wurtzite AlN with Ga on 16.7% of the cation sites, stress-free, one quasi-random Al40Ga8N48 cell, uniform polarization reversal through the layered hexagonal structure | HSE06 on r2SCAN+rVV10 geometries (remark: not checked against measurements) | switching barrier 287.9 meV per formula unit
a single W adatom on Cu(111) with a quarter monolayer of S | r2SCAN+rVV10 (remark: not checked against measurements; the added element's arrangement is assumed) | hopping diffusion barrier in the easiest direction 1.799 eV
gas-phase ligand exchange between VCl4 and Al(CH3)3 to form V(CH3)Cl3 and Al(CH3)2Cl | PBE0-D3(BJ)//ωB97X-D3(BJ) (remark: not checked against measurements) | reaction enthalpy at 298 K -47.6 kJ/mol
HI on hydroxylated α-Al2O3(0001) with 15.3 bridging OH per nm², coverage 0.73 per nm², reacted: split into I (unbound) and H (on O), 1 I-H bond opened | HSE06-D3//r2SCAN+rVV10 (remark: not checked against measurements; other products may be lower) | reactive adsorption energy from the gas (negative if exothermic) -1.37 eV
AlH(Me-amd) adsorbed on Co(0001), Me-amd: N,N'-dimethylacetamidinate | rev-vdW-DF2 | shortest bond from adsorbate Al to surface Co 2.32 Å | shortest bond from adsorbate H to surface Co 1.57 Å | longest Al-N bond length within the adsorbate 1.93 Å | longest C-N bond length within the adsorbate 1.45 Å | Al-C bond length within the adsorbate 2.34 Å | C-C bond length within the adsorbate 1.49 Å
Mo (space group Im-3m, #229), atomic H_ads on the (110) face, unreconstructed vicinal (5 4 -1) surface, steps along [1-11], terrace width 11.5 Å, one H per 8.1 Å of step length, H at a step site, bound to 2 step-edge Mo | PBEsol (remark: not checked against measurements) | energy relative to its best terrace site -0.03 eV
the gas-phase reaction [WOCl4]2 → 2 WOCl4 | a collision-limit estimate on ωB97M(2)//PBE0-D3(BJ) (remark: not checked against measurements) | log10 of an upper bound on the high-pressure rate constant in s⁻¹ (200 °C) 12.9
CF3CH=CHF → CF3CCHF + H (gas phase), parent molecule: (E)-1,3,3,3-tetrafluoropropene | B2GP-PLYP-D3(BJ)//ωB97X-D3(BJ) (remark: not checked against measurements) | bond dissociation energy at 0 K 4.95 eV
conversion of [Hf(OH)4(H2O)2] to [Hf(NO2)(OH)3(H2O)2] in water with uptake of HNO2 and release of H2O, ligand, in any protonation state: nitrite | LC-ωPBE-D3(BJ)/SMD//B3LYP-D4 with no outer waters (remark: not checked against measurements, and ωB97M-V/SMD's mean absolute error on binding constants is 8.1 log units) | log10 of the equilibrium constant at 25 °C 5.4
amorphous HfO2 slab terminated by 6.7 F per nm², reaction F* + RuO4 → RuO4F* (bound by one of its O in the place of that F), lateral cell area: 1.19 nm² | HSE06-D3(BJ)//r2SCAN+rVV10 (remark: r2SCAN+rVV10 missed its lab check on barriers; one patch of a glass that a learned potential made; the slab has a lower form) | activation barrier (from the adsorbed state) 1.68 eV | transition-state energy (relative to the separated reactants) 0.78 eV
BN (space group F-43m), Na on B's site, charge -2 | r2SCAN | displacement of Na from the lattice site 0.00 Å
free-standing (100) slab of antipolar orthorhombic (Pbca) Hf0.5Zr0.5O2 with 6 cation layers, indexed with a = 10.0 Å, b = 5.2 Å, c = 5.1 Å, alternating Hf/Zr planes, -3% in-plane biaxial strain, unpassivated | HSE06 on r2SCAN+rVV10 geometries (remark: this method missed its lab check; it may have no barrier to the lower form; only metastable; the k-mesh can miss a band edge) | ionisation energy (from the bulk band edge, mean of both faces) 8.89 eV
germanium-doped ZrO2 in the polar Pca2_1 phase, Ge on 6.25% of cation sites, fully relaxed, single Zr30Ge2O64 SQS | PBEsol (remark: not checked against measurements) | mean optical permittivity 5.46
zinc-blende CdS (space group F-43m, #216), H dopant on a S site (H_S) | r2SCAN with HSE06 band edges (remark: this method missed its lab check) | highest stable charge 1 e | lowest stable charge 0.00 e
a shorted capacitor of tetragonal (P4mm) BaTiO3 (001) between SrO-ended SrRuO3(001) electrodes, 17 cation planes thick, ending in TiO2, cubic perovskite SrRuO3 strained to fit the film, abrupt single-domain model, with Hf in place of all the outermost cations at its top interface, polarized away from the top interface, at the interface that the polarization points away from | r2SCAN+rVV10 (remark: not checked against measurements) | areal density of contacts from the film's Hf to the electrode's Sr 25.4 per nm² | shortest length of contacts from the film's Hf to the electrode's Sr 3.50 Å | mean length of contacts from the film's Hf to the electrode's Sr 3.50 Å | areal density of contacts from the film's Ba to the electrode's Sr 6.4 per nm² | shortest length of contacts from the film's Ba to the electrode's Sr 4.23 Å | mean length of contacts from the film's Ba to the electrode's Sr 4.23 Å
alpha-Ga2O3 (space group R-3c, #167), As dopant on an O site (As_O), q = -1, w/o free-carrier scattering, directional avg. | HSE06 (partly with r2SCAN force constants) + T-matrix and Boltzmann transport (remark: the same calculation in r2SCAN missed its lab check on dopants that give free carriers; the defect's scattering is probably a little low) | lattice thermal conductivity at 300 K (1e17 defects/cm³) 14.7 W/(m K) | lattice thermal conductivity at 300 K (1e18 defects/cm³) 14.6 W/(m K) | lattice thermal conductivity at 300 K (1e19 defects/cm³) 13.8 W/(m K) | lattice thermal conductivity at 300 K (1e20 defects/cm³) 10.3 W/(m K) | lattice thermal conductivity at 300 K (1e21 defects/cm³) 5.11 W/(m K)
the reaction Al(CH3)Cl2* → Al(CH3)Cl* + Cl* on Ru(0001) | r2SCAN+rVV10//rev-vdW-DF2 (remark: this method puts whole depositions too far uphill; a bond is so stretched that an adsorbate may be little more than its pieces) | reaction energy (each species adsorbed separately) -0.11 eV
Pd (space group Fm-3m, #225), interstitial S (S_i) diffusion, H2S/H2 atmosphere at 1 bar per gas, treated as a dilute solid solution with no compound precipitation | PBEsol + harmonic transition-state theory on rescaled r2SCAN geometries and vibrations (remark: not checked against measurements; run without spin, though r2SCAN would give the crystal moments) | log10 of the permeability in atoms/(m s) (100 °C) -2.5 | log10 of the permeability in atoms/(m s) (400 °C) 7.4 | log10 of the permeability in atoms/(m s) (800 °C) 12.1
orthorhombic Pbca (antipolar) HfO2 doped with Si at a 6.25% cation-site fraction and made O-deficient by uncompensated vacancies on 3.12% of O sites, fully relaxed, single Hf30Si2O62 SQS | HSE06 on r2SCAN+rVV10 geometries (remark: not checked against measurements) | highest filled level relative to the polar Pca21 phase's (aligned at the anions) -0.40 eV | lowest empty level relative to the polar Pca21 phase's (aligned at the anions) -0.41 eV
zinc-blende InP (space group F-43m, #216), F interstitial (F_i), charge state -1, free-carrier scattering neglected, defect concentration 1 × 10²⁰ cm⁻³ | r2SCAN + T-matrix and Boltzmann transport (remark: this method missed its lab check on dopants that give free carriers; the defect's scattering is probably a little low) | lattice thermal conductivity at 300 K (free paths limited by boundaries to 20 nm) 4.24 W/(m K) | lattice thermal conductivity at 300 K (free paths limited by boundaries to 100 nm) 10.0 W/(m K) | lattice thermal conductivity at 300 K (free paths limited by boundaries to 1000 nm) 21.4 W/(m K)
surface reaction CH3C(CH3)NCCH_ads → CH3C(CH2)NCCH_ads + H_ads on CoSi(100), Co/Si termination | harmonic transition-state theory on r2SCAN+rVV10//rev-vdW-DF2 (remark: the same calculation in rev-vdW-DF2 missed its lab check on barriers; the slab's lower magnetic state isn't used) | log10 of the forward rate constant in s⁻¹ (200 °C) 10.6 | log10 of the forward rate constant in s⁻¹ (300 °C) 10.9 | log10 of the forward rate constant in s⁻¹ (400 °C) 11.0 | log10 of the backward rate constant in s⁻¹ (300 °C, per site at unit coverages) 9.5 | log10 of the reaction probability per collision from the gas (300 °C) 0.0
oxygen vacancy (V_O) in amorphous indium zinc oxide with In:Zn = 1:1 | HISS (remark: a learned potential made the glass; not checked against measurements; leaves out sites that trap nothing; some of its traps are shallow in r2SCAN, and may ionise in a larger cell) | standard deviation over sites of the transition level (+2/0) 0.43 eV | standard deviation over sites of the transition level (+2/0, after any downhill hop at each charge) 0.37 eV | standard deviation over sites of the transition level (+2/0, with both charges kept at one site) 0.31 eV
ZnO (space group P6_3mc, #186), embedded four-layer slab with cubic stacking on (0001), interface pair recurring every 52 Å | r2SCAN (remark: not checked against measurements) | theoretical band gap narrowing 0.127 eV | valence band edge relative to the perfect crystal's 0.072 eV | conduction band edge relative to the perfect crystal's -0.055 eV
TaB (space group Cmcm), r2SCAN structure, axes c < a < b | HSE06 + Boltzmann transport with a constant relaxation time (remark: the same calculation in r2SCAN missed its lab check on Hall coefficients for a constant mean free path) | ordinary weak-field Hall coefficient at 295 K (negative if electron-like) (field along a) -5.54 ×10⁻¹⁰ m³/C | ordinary weak-field Hall coefficient at 295 K (negative if electron-like) (field along b) -4.75 ×10⁻¹⁰ m³/C | ordinary weak-field Hall coefficient at 295 K (negative if electron-like) (field along c) -9.86 ×10⁻¹⁰ m³/C | ordinary weak-field Hall coefficient at 295 K (negative if electron-like) (averaged over directions) -6.72 ×10⁻¹⁰ m³/C
clean Si(001)-(2×1) surface, band of the antisymmetric deformation of CH3 bonded to Si (2 modes per cell) at the reacting site after the step SiH3CH3(g) → SiH2CH3* + H* (at the two atoms of one dimer (bare Si and bare Si)), lateral cell size 2.4 nm² | r2SCAN+rVV10 (remark: the product may have lower forms) | harmonic wavenumber (intensity-weighted mean) 1438 cm-1 | harmonic wavenumber with D in place of H 1038 cm-1
Si_Co substitution at the CSL Σ5 (310)[001] symmetric tilt boundary in CaF2-structured CoSi2, distance to GB plane 1.2 Å, Co substituted, Γ = 1/0.89 nm⁻² (antisite atoms) | r2SCAN (remark: not checked against measurements) | segregation energy from a substitutional site in bulk CoSi2 (negative if bound) -0.18 eV
H_i in low-density a-InGaZnO4 (ρ = 4.75 g/cm³), number of atoms: 168, sample index: 7 | HSE06 (relaxed in HSE06) (remark: a learned potential made the glass; not checked against measurements; the RPA puts such levels lower in energy) | transition level below conduction band (+1/-1, between each charge's most stable site, counting only the hydride at -1) -0.60 eV | transition level below conduction band (+1/-1, between each charge's most stable site) -0.02 eV
gaseous ZnEt(OMe)⁻, doublet, anion of: ethyl(methoxo)zinc | ωB97X-D3(BJ) (remark: the ion is at best metastable) | zero-point energy 2.811 eV
SiIOCH3(ads) → CH3O(ads) + SiI(ads) on NbSi2(10-12) with Si termination | optB88-vdW//rev-vdW-DF2 (remark: not checked against measurements; the surface itself rearranges; a pose with a barely broken bond is lower) | reaction energy (each species adsorbed separately) -0.64 eV
a 4-layer stack of MoS2 in AbA CaC AbA BaB stacking, sites lettered from the bottom, anions in capitals | rev-vdW-DF2 (remark: not checked against measurements) | spacing between the facing atomic planes of layers 1 and 2 (from the bottom) 3.019 Å | spacing between the facing atomic planes of layers 2 and 3 (from the bottom) 3.018 Å | spacing between the facing atomic planes of layers 3 and 4 (from the bottom) 3.041 Å
the reaction cyclo[CH(SiCl2)CHCHCHCH]* → (Cp)* + SiCl2* on Si-terminated ZrSi2(021) (axes c < a < b) | r2SCAN+rVV10//rev-vdW-DF2 (remark: the same calculation in rev-vdW-DF2 missed its lab check) | activation barrier from the adsorbed reactant 0.74 eV
Pca2₁ Hf0.5Zr0.5O2 with 3.12% Ta on cation sites and 1.56% N on anion sites, fully relaxed, single Zr16Hf15TaO63N SQS | r2SCAN+rVV10 (remark: not checked against measurements) | mean optical permittivity 4.99